{"compound": "Si-I", "system": "Zn–Zn complex (ZnSi–ZnSi), charge -1, spin 1/2, about C2h symmetry, nucleus: Si with 3 Si at 2.33 to 2.36 Å and 1 Zn at 2.38 Å, with the most spin, mean of 4 alike", "method": "r2SCAN on HSE06 geometries", "remark": "probably depends on the cell's size; the isotropic part lacks core polarization", "isotropic part of the ²⁹Si hyperfine tensor [MHz]": -35.4, "axial spin-dipolar term b of the ²⁹Si A-tensor (A∥ = a_iso + 2b) [MHz]": -11.5}
{"compound": "4H-SiC", "space_group": "P63mc", "system": "interstitial Ti, 4H polytype, charge 0, spin 1, about Cs symmetry, nucleus: Si with 4 C at 1.79 to 1.99 Å and 1 Ti at 2.22 Å, 2.22 Å from the atom with the most spin, mean of 2 alike", "method": "PBEsol on HSE06 geometries", "remark": "the ground state is unsure; the isotropic part lacks core polarization", "isotropic part of the ²⁹Si hyperfine tensor [MHz]": -11.6, "axial spin-dipolar term b of the ²⁹Si A-tensor (A∥ = a_iso + 2b) [MHz]": -2.11}
{"compound": "alpha-quartz SiO2", "space_group": "P3_221, no. 154", "system": "Cu substitutional on Si (CuSi), charge -1, spin 1, about C2 symmetry, nucleus: Si with 4 O at 1.59 to 1.63 Å, 3.11 Å from the atom with the most spin, mean of 2 alike", "method": "DD-PBE0 on HSE06 geometries", "remark": "the isotropic part lacks core polarization", "isotropic part of the ²⁹Si hyperfine tensor [MHz]": -1.55, "axial spin-dipolar term b of the ²⁹Si A-tensor (A∥ = a_iso + 2b) [MHz]": -1.19}
{"compound": "β-Si3N4", "space_group": "P6_3/m, no. 176", "system": "interstitial O atom (O_i), charge -1, spin 1/2, about Cs symmetry, nucleus: Si with 1 O at 1.76 Å and 4 N at 1.77 to 1.92 Å, 1.76 Å from the atom with the most spin", "method": "PBEsol on HSE06 geometries", "remark": "this charge is never the stable one; the isotropic part lacks core polarization", "isotropic part of the ²⁹Si hyperfine tensor [MHz]": 23.6, "axial spin-dipolar term b of the ²⁹Si A-tensor (A∥ = a_iso + 2b) [MHz]": -0.38}